Computed values

Calculations on Mo at the Mn position (Mo_Mn) in MnGa₂ (space group P4/mmm, no. 123) (with 25% molybdenum) with PBEsol+DMFT yield a largest long-lived d-shell local moment in the paramagnetic state of 2.923 μB and a largest unscreened (instantaneous) d-shell local moment of 3.215 μB.
With r2SCAN, we obtain for PdNiGe (space group P2₁/m, no. 11) a volume per atom of 13 Å³ per atom.
With HSE06, we obtain for In at the Pd position (In_Pd) (site 1 of 5) in CrPd₁₄Ag (space group P4/mmm, no. 123) (1-in-28 replacement) a density of states within about 0.4 eV of the Fermi energy of 0.566 states/eV per atom, a spin polarization near the Fermi level of 53.26 % and a largest local spin magnetic moment μ_spin of 3.701 μB.
Calculations on Ge at the Sb position (Ge_Sb) in Th3P4-type Th₃Sb₄ (1-in-16 replacement) with r2SCAN yield a theoretical HOMO-LUMO energy gap ΔEHL of 0.000 eV.
With PBE0, we obtain for K₂NaLiAg₄I₈ (space group P222, no. 16) a median optical transition energy of 8.126 eV.
With HSE06, we obtain for a neutral Ba vacancy (V_Ba) in Ba₂LaRuO₆ (space group R3̄, no. 148) (calculated in a cell of 30 atoms) (remark: not the ground state) a theoretical HOMO-LUMO energy gap ΔEHL of 0.231 eV, a M_tot per cell of 7 μB and a largest local spin magnetic moment μ_spin of 1.876 μB.
Calculations on IrW₃O₈ (space group Immm, no. 71) with vdW-DF-C09 (remark: doubtful: it includes the strain energy of another functional's geometry) yield a ΔEf of -1.8 eV atom⁻¹.
With HSE03, we obtain for Pt₃Ge₂ (space group Cmcm, no. 63) a density of states within about 0.4 eV of the Fermi energy of 0.323 states/eV per atom.